When Ca8Bi5Te (I-4) is calculated with r2SCAN+rVV10, the bulk modulus is 39 GPa. When Co$_{14}$Cu (P4$_2$/mnm) is calculated with r2SCAN meta-GGA, the bulk modulus is 208 GPa. When Er3InSe2 (Immm) is calculated with r2SCAN meta-GGA, the bulk modulus is 72 GPa. When Ba$_6$Tb$_2$Al$_4$O$_{15}$ (P2/c) is calculated with r2SCAN meta-GGA, the bulk modulus is 104 GPa. We ran r2SCAN+rVV10 on RbKTe$_2$ (P-62m) and found that its bulk modulus is 15 GPa. When YW15Rh48 (Fmm2) is calculated with r2SCAN meta-GGA, the bulk modulus is 302 GPa. We ran r2SCAN meta-GGA on Zn3MoN4 (Pmn21) and found that its bulk modulus is 160 GPa. We ran r2SCAN meta-GGA on Pr$_2$Ni$_2$Sn (Immm) and found that its bulk modulus is 82 GPa. We ran r2SCAN meta-GGA on CaNi$_4$O$_6$ (Cmcm) and found that its bulk modulus is 182 GPa. When Ga$_7$AlSb$_8$ (F-43m) is calculated with r2SCAN+rVV10, the bulk modulus is 56 GPa. When Hf$_9$W$_4$Se (P6$_3$/mmc) is calculated with r2SCAN meta-GGA, the bulk modulus is 141 GPa. We ran r2SCAN meta-GGA on V$_5$Si$_2$B (I4/mcm) and found that its bulk modulus is 217 GPa. When ZnIn2SnO6 (Ibca) is calculated with r2SCAN meta-GGA, the bulk modulus is 166 GPa. When NaTi$_2$SbO$_6$ (P4mm) is calculated with r2SCAN meta-GGA, the bulk modulus is 69 GPa. When SrZr3N4 (I4/mmm) is calculated with r2SCAN meta-GGA, the bulk modulus is 210 GPa. We ran r2SCAN meta-GGA on Cu3Au-type PtCu$_3$ and found that its bulk modulus is 190 GPa. We ran r2SCAN meta-GGA on Ca3Mo2O7 (Cmc21) and found that its bulk modulus is 157 GPa. We ran r2SCAN meta-GGA on NaGe$_2$N$_3$ (Cmc2$_1$) and found that its bulk modulus is 149 GPa. We ran r2SCAN+rVV10 on ScOs$_2$ (Fd-3m) and found that its bulk modulus is 255 GPa. When Ag$_{32}$Sn$_7$MoSe$_{32}$ (Cm) is calculated with r2SCAN+rVV10, the bulk modulus is 42 GPa. We ran r2SCAN meta-GGA on Mn$_2$Pd$_4$InSb (R-3m) and found that its bulk modulus is 135 GPa. We ran r2SCAN meta-GGA on Sr2InGe3 (Pnma) and found that its bulk modulus is 45 GPa. We ran r2SCAN meta-GGA on ScZr$_2$Sb (P4$_2$/mmc) and found that its bulk modulus is 96 GPa. When Tl2CdGeTe4 (I-42m) is calculated with r2SCAN+rVV10, the bulk modulus is 27 GPa.